Simulation summary

Task: estimate the Meep, on r²SCAN with the gap of HSE06 result for SrGa2S4 [Fddd].
Answer: WGP ER (λ = 193 nm) 40.3 dB and WGP transmission T (λ = 193 nm) 18 %

Q: What does Meep, on r²SCAN give for La2Pd10PtGa3Th4O10 [No. 63] (gap: HSE06, wavelength: 193, period: 100, width: 30, height: 150)?
A: The WGP ER (λ = 193 nm) is 48.1 dB and the WGP transmission T (λ = 193 nm) is 28 %.

Task: estimate the Meep, on r²SCAN with the gap of G₀W₀@r²SCAN result for the indium gallium nitride In4GaN5 [No. 36] (gap: G0W0, wavelength: 193, period: 100, width: 30, height: 150).
Answer: WGP ER (λ = 193 nm) 43.8 dB and WGP transmission T (λ = 193 nm) 28 %

Q: What does Meep, on r²SCAN with the gap of HSE06 give for Ba16Ga8TaNb7O48 [I4mm]?
A: The WGP ER (λ = 193 nm) is 40.7 dB and the WGP transmission T (λ = 193 nm) is 26 %.

Task: estimate the Meep, on r²SCAN with the gap of HSE06 result for Ni2MnS3 [P-3m1].
Answer: WGP ER (λ = 193 nm) 35.4 dB and WGP transmission T (λ = 193 nm) 27 %

Task: estimate the Meep, on r²SCAN with the gap of HSE06 result for the gallium aluminum sulfide GaAlS2 [No. 15].
Answer: WGP ER (λ = 193 nm) 28.9 dB and WGP transmission T (λ = 193 nm) 27 %

Q: What does Meep, on r²SCAN+U with the gap of HSE06 give for the copper tantalum niobium oxide Cu2TaNbO6 [No. 12]?
A: The WGP ER (λ = 193 nm) is 34.6 dB and the WGP transmission T (λ = 193 nm) is 27 %.

Q: What does Meep, on r²SCAN with the gap of HSE06 give for Cu2VTe2 [I-42d]?
A: The WGP ER (λ = 193 nm) is 28.5 dB and the WGP transmission T (λ = 193 nm) is 28 %.

Q: What does Meep, on r²SCAN+rVV10 with the gap of HSE06 give for La16As2O16Te3Se2 [No. 12]?
A: The WGP ER (λ = 193 nm) is 45.9 dB and the WGP transmission T (λ = 193 nm) is 27 %.

Q: What does Meep, on r²SCAN with the gap of HSE06 give for LuTiTaO6 [P21/c]?
A: The WGP ER (λ = 193 nm) is 44.2 dB and the WGP transmission T (λ = 193 nm) is 17 %.

Task: estimate the Meep, on r²SCAN+rVV10 with the gap of HSE06 result for the silver copper tantalum sulfide AgCu2TaS4 [No. 111].
Answer: WGP ER (λ = 193 nm) 22.3 dB and WGP transmission T (λ = 193 nm) 35 %

Task: estimate the Meep, on r²SCAN with the gap of HSE06 result for the strontium calcium palladium oxide SrCa6Pd3O12 [No. 5].
Answer: WGP ER (λ = 193 nm) 49.3 dB and WGP transmission T (λ = 193 nm) 27 %

Task: estimate the Meep, on r²SCAN with the gap of HSE06 result for Ge4SiO4TeSe5 [No. 81].
Answer: WGP ER (λ = 193 nm) 49.0 dB and WGP transmission T (λ = 193 nm) 27 %

Task: estimate the Meep, on r²SCAN result for the barium osmium silicide BaOs2Si2 [No. 70] (gap: HSE06, wavelength: 193, period: 100, width: 30, height: 150).
Answer: WGP ER (λ = 193 nm) 26.5 dB and WGP transmission T (λ = 193 nm) 28 %

Task: estimate the Meep, on r²SCAN+D4 with the gap of HSE06 result for Ac2HPO2 [Cm].
Answer: WGP ER (λ = 193 nm) 38.2 dB and WGP transmission T (λ = 193 nm) 18 %

Task: estimate the an index that was given by hand result for the zinc tantalum oxide ZnTa2O6 [No. 60] (gap: HSE06, wavelength: 193, period: 100, width: 30, height: 150) (remark: with an index that was given by hand).
Answer: WGP ER (λ = 193 nm) 50.5 dB, WGP transmission T (λ = 193 nm) 28 %, film refractive index at 193 nm 2.20 and k_film(193 nm) 1.20